Simulation summary

Within PBEsol+D3, BaInGaO₄ (space group Imma) (remark: doubtful: it includes the strain energy of another functional's geometry) is found to have an energy of mixing from BaIn2O4 and BaGa2O4 in the Fd-3m structure of -1.708 meV/atom.